DFT results

compound, system, theory, remark, Ir-C bond length in the transition state (breaking bond) [angstrom], forming C-O bond distance at the TS [angstrom], "transition-state imaginary-mode wavenumber with immobile slab atoms, sign dropped [cm⁻¹]", net adsorbate charge at the transition state from Bader analysis [e], zero-point energy correction to the forward activation energy [eV]
the reaction Ir(cod)(Cp)* + O* → Ir(cod)* + cyclo[CH(O)CHCHCHCH]* on Ir(211), "cod: 1,5-cyclooctadiene", rev-vdW-DF2, "the saddle is only one stage's, and another may be higher; the barrier may be far too high, as the path may not begin at the reactant's lowest pose; DFT didn't follow the whole path", 3.40, 1.48, 30, -0.48, -0.07